Computed values

Crystal & Space group & Theory & Formation energy [eV/atom] \\
\hline
In3AlP4 & P-43m & r2SCANh & -0.5 \\
Ba24ZrMo7O48 & P1 & r2SCAN & -2.8 \\
HgZn2S3 & Cc & r2SCAN+rVV10 & -0.7 \\
SrMg3Cd8Te12 & P1 & HSEsol & -0.7 \\
Sr12Mn6O23 & P-1 & r2SCAN+U+rVV10 & -2.8 \\
Cu5Al5Pb2 & Cmmm & r2SCAN & 0.1 \\
TiTaSbO6 & Cc & r2SCAN+U & -2.8 \\
HfRh3B & Pm-3m & r2SCAN+rVV10 & -0.8 \\
Sm2Ir2Ga & Immm & r2SCAN & -0.9 \\
La3Al & Pm-3m & r2SCAN & -0.2 \\
Cu2CdSnSeS3 & Cm & HSE06+D3 & -0.5 \\
tetragonal SrSnO3 & - & r2SCAN+rVV10 & -2.6 \\
Cu2BeSiS4 & I-42m & r2SCAN+rVV10 & -0.7 \\
Ti16PtSi31 & C2 & r2SCAN & -0.5 \\
La2Fe2P2N & C2/m & r2SCAN & -1.1 \\
Pd4AgGa & C2/m & r2SCAN & -0.3 \\